DFT results

We ran r²SCAN on MnFe$_2$P$_2$ (space group I4/mmm) and found that its D$_{calc}$ is 6.20 g/cc, its energy above the convex hull of competing phases is 156 meV per atom, its atomization energy per atom is 4.21 eV/atom and its total DOS at the Fermi energy is 0.49 per eV per atom.